Calculated properties

* In-Ga-Zn oxide (amorphous, 3:1:1 metal atomic ratio), In atom (bonded to 6 O; 3.51 Å from the defect) at an O vacancy (charge 0; the missing O was bonded to 3 In and 1 Zn; nearest metals In at 2.0 Å, In at 2.1 Å, Zn at 2.5 Å, In at 2.7 Å and Zn at 2.9 Å): LAK on r2SCAN geometries (remark: such values missed their lab check, which had only other elements; a learned potential made the glass; it may ionize in a larger cell) ¹¹⁵In NMR quadrupolar coupling parameter C_Q -117 MHz
* amorphous In2O3, In atom (bonded to 6 O; 2.54 Å from the defect) at interstitial H (charge +1; as a hydroxyl; nearest metals In at 2.5 Å, In at 2.6 Å, In at 2.6 Å, In at 3.0 Å and In at 3.4 Å): r2SCAN (remark: such values missed their lab check, which had only other elements; a learned potential made the glass; the sign means little, as η is near 1) ¹¹⁵In NMR quadrupolar coupling parameter C_Q -62 MHz, electric-field-gradient (EFG) asymmetry η 0.98